Calculations on RbInI4O12 in C2 (+0.5% biaxial strain in the (001) plane) with r²SCAN yield an energy difference ΔE with respect to the unstrained lattice of 0.010 meV per atom and an average in-plane stress (tensile positive) of 0.249 GPa. Calculations on LaMnSiN in P4/nmm (-3.6% uniaxial deformation along [001]) with PBEsol yield an energy difference ΔE with respect to the unstrained lattice of 15.02 meV per atom and a longitudinal stress in uniaxial tension (+) or compression (−) of -8.762 GPa. Calculations on 8H-ZnS (+2.4% (112̄0) biaxial strain, out-of-plane dimension fixed) with MACE-MPA-0 (machine-learned potential) yield an energy difference ΔE with respect to the unstrained lattice of 11.19 meV per atom and an average in-plane stress (tensile positive) of 3.504 GPa. With optPBE-vdW, we obtain for Cu₄ZnHgSn₂Se₆Te₂ in Cm (-1.5% uniaxial deformation along [010]) an energy difference ΔE with respect to the unstrained lattice of 0.899 meV per atom and a longitudinal stress in uniaxial tension (+) or compression (−) of -0.707 GPa. With r²SCAN, we obtain for strontium silver tin sulfide (SrAg₂SnS₄) in I222 (-0.8% uniaxial deformation along [010]) an energy difference ΔE with respect to the unstrained lattice of 0.152 meV per atom and a longitudinal stress in uniaxial tension (+) or compression (−) of -0.216 GPa. Calculations on the Ti-Ag compound Ti₂Ag in I4/mmm (-0.75% uniaxial deformation along [100]) with SevenNet-l3i5 (machine-learned potential) yield an energy difference ΔE with respect to the unstrained lattice of 0.164 meV per atom and a longitudinal stress in uniaxial tension (+) or compression (−) of -0.415 GPa. With PBEsol, we obtain for In7AlSb8 in Pmm2 (-3% uniaxial strain along [001]) (remark: doubtful) an energy difference ΔE with respect to the unstrained lattice of 11.39 meV per atom. Calculations on Lu₂CCl₂ in R3̄m (-2% uniaxial deformation along [11̄00]) with r2SCAN+D3(BJ) yield an energy difference ΔE with respect to the unstrained lattice of 4.312 meV per atom and a longitudinal stress in uniaxial tension (+) or compression (−) of -3.267 GPa. Calculations on the Y-Pd compound Y₈Pd in P6̄2m (-2.4% (0001) biaxial strain, out-of-plane dimension fixed) with MACE-MPA-0 (machine-learned potential) yield an energy difference ΔE with respect to the unstrained lattice of 12.06 meV per atom and an average in-plane stress (tensile positive) of -2.776 GPa. With PET-OMat-S (machine-learned potential), we obtain for Sc3As2Se in P63/mmc (+3% uniaxial strain along [0001]) an energy difference ΔE with respect to the unstrained lattice of 6.048 meV per atom and a longitudinal stress in uniaxial tension (+) or compression (−) of 3.128 GPa. With r²SCAN, we obtain for the Pd-Au-In compound Pd₃Au₃In₂ in Pmmm (-0.5% uniaxial deformation along [001]) an energy difference ΔE with respect to the unstrained lattice of 0.129 meV per atom and a longitudinal stress in uniaxial tension (+) or compression (−) of -0.331 GPa. With BKS (force field), we obtain for β-cristobalite SiO₂ in I4̄2d (-2.4% (100) biaxial strain) (remark: doubtful) an energy difference ΔE with respect to the unstrained lattice of 4.440 meV per atom and an average in-plane stress (tensile positive) of -1.639 GPa.